Calculations on the gas-phase dissociative electron attachment e⁻ + 1-C4F8 → CF3CF2CFCF⁻ + F (parent molecule: octafluoro-1-butene) with ωB97M-V//ωB97X-D3(BJ) (remark: not checked against measurements) yield a thermochemical threshold at 0 K of 2.47 eV.
Calculations on the gas-phase electron-impact dissociative ionization LaI₃ + e⁻ → I⁺ + LaI₂ + 2e⁻ with ωB97M-V//ωB97X-D3(BJ) (remark: not checked against measurements; includes a large, rough spin-orbit shift) yield a thermochemical threshold at 0 K of 14.22 eV.
With PBE0-D3(BJ)//ωB97X-D3(BJ), we obtain for the gas-phase ion-pair formation e⁻ + GaMe2(StBu) → GaMe2⁺ + StBu⁻ + e⁻ (remark: not checked against measurements) a thermochemical threshold at 0 K of 7.54 eV.
Calculations on the gas-phase dissociative electron attachment e⁻ + SeCl → Se + Cl⁻ with ωB97M-V//ωB97X-D3(BJ) (remark: not checked against measurements) yield a thermochemical threshold at 0 K of -0.86 eV.
With ωB97M-V//ωB97X-D3(BJ), we obtain for the reaction Ca(OH)₂(g) + e⁻ → Ca(OH)⁻(g) + OH(g) (remark: not checked against measurements) a thermochemical threshold at 0 K of 3.86 eV.
Calculations on the gas-phase dissociative ionization e⁻ + In(iPr-fmd)2 → In(iPr-fmd) + iPr-fmd⁺ (rearranged) + 2 e⁻ (iPr-fmd: N,N'-diisopropylformamidinato) with PBE0-D3(BJ)//ωB97X-D3(BJ) (remark: not checked against measurements) yield a thermochemical threshold at 0 K of 7.19 eV.
With r²SCAN-D4//ωB97X-D3(BJ), we obtain for the gas-phase ion-pair formation e⁻ + AlMe2(OPh) → AlMe(OPh)⁺ (rearranged) + CH3⁻ + e⁻ (remark: not checked against measurements) a thermochemical threshold at 0 K of 9.76 eV.
Calculations on the gas-phase dissociative ionization e⁻ + InMe2(NHMe) → InMe2 + NHMe⁺ (rearranged) + 2 e⁻ with ωB97M-V//ωB97X-D3(BJ) (remark: not checked against measurements) yield a thermochemical threshold at 0 K of 8.89 eV.
Calculations on the gas-phase dissociative ionization e⁻ + EtSH → CH2CH2SH + H⁺ + 2 e⁻ (parent molecule: ethanethiol) with B2GP-PLYP-D3(BJ)//ωB97X-D3(BJ) (remark: not checked against measurements) yield a thermochemical threshold at 0 K of 17.75 eV.
With CCSD(T)//ωB97X-D3(BJ), we obtain for the gas-phase ion-pair formation e⁻ + SnMe3(SiH3) → SnMe3⁺ + SiH3⁻ + e⁻ (remark: not checked against measurements) a thermochemical threshold at 0 K of 7.87 eV.
Calculations on the gas-phase dissociative electron attachment e⁻ + MoO2(OMe) → MoO(OMe)⁻ + O with ωB97M-V//ωB97X-D3(BJ) (remark: not checked against measurements) yield a thermochemical threshold at 0 K of 5.12 eV.
With PBE0-D3(BJ)//ωB97X-D3(BJ), we obtain for the gas-phase dissociative ionization e⁻ + [Cu(iPr-amd)]2 → Cu(iPr-amd)⁺ + Cu(iPr-amd) + 2 e⁻ (iPr-amd: N,N'-diisopropylacetamidinato) (remark: not checked against measurements) a thermochemical threshold at 0 K of 10.84 eV.
Calculations on the gas-phase dissociative ionization e⁻ + BF3(SMe2) → BF2(SMe2)⁺ + F + 2 e⁻ with PBE0-D3(BJ)//ωB97X-D3(BJ) (remark: not checked against measurements) yield a thermochemical threshold at 0 K of 12.28 eV.
With r²SCAN-D4//ωB97X-D3(BJ), we obtain for H⁻ production by DEA to gas-phase TiH₄ with TiH₃ as the neutral fragment (remark: not checked against measurements) a thermochemical threshold at 0 K of 1.76 eV.
Calculations on the gas-phase dissociative ionization e⁻ + Si(OEt)2 → Si(OEt) + OEt⁺ (rearranged) + 2 e⁻ with ωB97M-V//ωB97X-D3(BJ) (remark: not checked against measurements) yield a thermochemical threshold at 0 K of 11.05 eV.
With CCSD(T)//ωB97X-D3(BJ), we obtain for the gas-phase dissociative electron attachment e⁻ + Te(NH2)(NEtMe) → Te(NEtMe) + NH2⁻ (remark: not checked against measurements) a thermochemical threshold at 0 K of 1.51 eV.
Calculations on the reaction Ta(OH)(g) + e⁻ → Ta⁺(g) + OH(g) + 2e⁻ with r²SCAN-D4//ωB97X-D3(BJ) (remark: not checked against measurements; an atom's spin-orbit lowering may be too small) yield a thermochemical threshold at 0 K of 12.01 eV.
With ωB97M-V//ωB97X-D3(BJ), we obtain for the gas-phase electron-impact dissociative ionization ClNO + e⁻ → Cl⁺ + NO + 2e⁻ (remark: not checked against measurements) a thermochemical threshold at 0 K of 14.53 eV.
With r²SCAN-D4//ωB97X-D3(BJ), we obtain for the gas-phase dissociative electron attachment e⁻ + GeMe(SiH3) → GeMe + SiH3⁻ (remark: not checked against measurements) a thermochemical threshold at 0 K of 0.99 eV.
With PBE0-D3(BJ)//ωB97X-D3(BJ), we obtain for the gas-phase ion-pair formation e⁻ + MoCl3(NCMe) → MoCl2(NCMe)⁺ (rearranged) + Cl⁻ + e⁻ (NCMe: acetonitrile) (remark: not checked against measurements) a thermochemical threshold at 0 K of 6.94 eV.
With B2GP-PLYP-D3(BJ)//ωB97X-D3(BJ), we obtain for the reaction BCl₂(NSi₂H₆)(g) + e⁻ → BCl₂⁺(g) + NSi₂H₆⁻(g) + e⁻ (remark: not checked against measurements) a thermochemical threshold at 0 K of 10.22 eV.
Calculations on the SH⁻ + La(SH) fragmentation channel in DEA to gaseous La(SH)₂ with B2GP-PLYP-D3(BJ)//ωB97X-D3(BJ) (remark: not checked against measurements) yield a thermochemical threshold at 0 K of 1.67 eV.
Calculations on the gas-phase dissociative ionization e⁻ + MnCl(CO)2 → MnCl(CO) + CO⁺ + 2 e⁻ with CCSD(T)//ωB97X-D3(BJ) (remark: not checked against measurements; spin-contaminated) yield a thermochemical threshold at 0 K of 14.63 eV.
With CCSD(T)//ωB97X-D3(BJ), we obtain for the gas-phase electron-impact dissociative ionization SiH₂I₂ + e⁻ → I⁺ + SiH₂I + 2e⁻ (remark: not checked against measurements) a thermochemical threshold at 0 K of 13.26 eV.
With r²SCAN-D4//ωB97X-D3(BJ), we obtain for the gas-phase electron-impact dissociative ionization SnClI + e⁻ → Cl⁺ + SnI + 2e⁻ (remark: not checked against measurements) a thermochemical threshold at 0 K of 16.88 eV.
With PBE0-D3(BJ)//ωB97X-D3(BJ), we obtain for the gas-phase dissociative ionization e⁻ + InMe2(acac) → InMe(acac)⁺ + CH3 + 2 e⁻ (acac: acetylacetonato) (remark: not checked against measurements) a thermochemical threshold at 0 K of 8.47 eV.
Calculations on the gas-phase dissociative ionization e⁻ + SnH3(OSiMe3) → SnH3⁺ + OSiMe3 + 2 e⁻ with B2GP-PLYP-D3(BJ)//ωB97X-D3(BJ) (remark: not checked against measurements) yield a thermochemical threshold at 0 K of 11.73 eV.
With ωB97M-V//ωB97X-D3(BJ), we obtain for the gas-phase dissociative ionization e⁻ + SiMe2(NEt2) → SiMe(NEt2)⁺ + CH3 + 2 e⁻ (remark: not checked against measurements) a thermochemical threshold at 0 K of 9.38 eV.
Calculations on F⁻ production by DEA to gas-phase AuF₃ with AuF₂ as the neutral fragment with PBE0-D3(BJ)//ωB97X-D3(BJ) (remark: not checked against measurements) yield a thermochemical threshold at 0 K of -1.53 eV.
With r²SCAN-D4//ωB97X-D3(BJ), we obtain for the gas-phase dissociative ionization e⁻ + SnH(OH)2 → Sn(OH)2⁺ + H + 2 e⁻ (remark: not checked against measurements) a thermochemical threshold at 0 K of 10.28 eV.
Calculations on the gas-phase dissociative ionization e⁻ + AlMe3(PH3) → AlMe2(PH3)⁺ + CH3 + 2 e⁻ with ωB97M-V//ωB97X-D3(BJ) (remark: not checked against measurements) yield a thermochemical threshold at 0 K of 8.77 eV.
With B2GP-PLYP-D3(BJ)//ωB97X-D3(BJ), we obtain for the gas-phase dissociative electron attachment e⁻ + Ti(MeCp)Br3 → TiBr3 + MeCp⁻ (remark: not checked against measurements) a thermochemical threshold at 0 K of 2.05 eV.